First-principles data

We ran r2SCAN+rVV10 on Er(NO3)3 (space group P21/c, #14) (remark: 4f levels left out) and found that its computed single-layer band gap is 3.91 eV.